Calculated properties

compound & method & remark & relative energy E_rel (reference: R3m structure) [meV/atom] \\
\hline
4H-silicon carbide & r2SCAN+D3(BJ) & doubtful: it includes the strain energy of another functional's geometry & 0.16 \\